Formula  Symmetry  Method  Hole mass (harmonic mean over directions) [m_e]
GeSi3O8  Cmmm  DFT-PBE  1.299